Calculated properties

Task: estimate the harmonic transition-state theory on optB88-vdW//rev-vdW-DF2 result for the elementary step CH3N(CH3)CH2CHN(CH2)CH2* + * → CH2CHN(CH2)CH2* + N(CH3)2* on Si-terminated NiSi2(111) (remark: the same calculation in rev-vdW-DF2 missed its lab check on barriers).
Answer: log10 k_f(200 °C) in s⁻¹ 2.9, log10 k_f(300 °C) in s⁻¹ 4.6, log10 k_f(400 °C) in s⁻¹ 5.8 and log₁₀(k_−1/s⁻¹), reverse step, per site with θ = 1 for each reacting adsorbate, T = 300 °C -3.7

Q: What does r²SCAN-D4//ωB97X-D3(BJ) give for the gas-phase dissociative electron attachment e⁻ + Zr(iPr)Cl3 → Zr(iPr)Cl2 + Cl⁻ (remark: not checked against measurements)?
A: The E_th (thermochemical, 0 K) is 1.49 eV.

Q: What does r²SCAN ΔSCF on r²SCAN+rVV10 geometries give for a surface Co atom (bonded to 9 Co, and to Al of the adsorbate; level with the adsorbate-free surface's top heavy atom; one of 3 alike) beside reacted AlMe2Cl (split into CH3Al (on Co), CH3 (on Co) and Cl (on Co)) on bare (0001)-oriented cobalt surface (adsorption density 1.19 nm⁻²) (remark: its lab check passed, but had no case like this; other products may be lower; about the mean of a spin-split line)?
A: The Co 2p3/2 BE shift from the substrate signal is -0.04 eV, the Co 2p3/2 XPS shift due to initial-state effects, measured from the substrate's own peak is -0.10 eV and the relaxation contribution to the Co 2p3/2 chemical shift with respect to the substrate peak is 0.06 eV.

Task: estimate the transition-state theory on HSE06-D3(BJ)//r²SCAN+rVV10 result for the reaction O-In(NMe2)2* + H2O → O-In(NMe2)(OH)* + HNMe2 (co-reactant's ligand exchange; following O-H* + In(NMe2)3 → O-In(NMe2)2* + HNMe2; the grafted In is bonded to one O and one OH of the surface) on amorphous InGaZnO4 with 6.9×10¹⁴ OH/cm² (A = 1.16 nm² per surface cell) (remark: r2SCAN+rVV10 missed its lab check on barriers; a barrierless path may exist; one patch of a glass that a learned potential made; the products lie above the transition state).
Answer: common logarithm of the rate constant in s⁻¹ for the adsorbed reactant to cross the barrier at 100 °C 9.5, common logarithm of the rate constant in s⁻¹ for the adsorbed reactant to cross the barrier at 200 °C 10.2, common logarithm of the rate constant in s⁻¹ for the adsorbed reactant to cross the barrier at 300 °C 10.6 and common logarithm of the rate constant in s⁻¹ for the adsorbed reactant to cross the barrier at 400 °C 10.9